Calculated properties

| formula | system | theory | remark | infrared intensity (per cell, field normal to the surface) [km/mol] |
|---|---|---|---|---|
| (101) surface of α-cristobalite SiO2 with 4.9 Q³ silanols/nm² | band of the Mo-O stretch of O bonded to Mo (one mode per cell) at the reacting site after the step O-MoOCl3* + H2O → O-MoOCl2(OH)* + HCl (earlier: MoOCl4 binds at O-H and loses Cl as HCl), supercell cross-section 1.6 nm² | rev-vdW-DF2 | not checked against measurements; the product may have lower forms | 66 |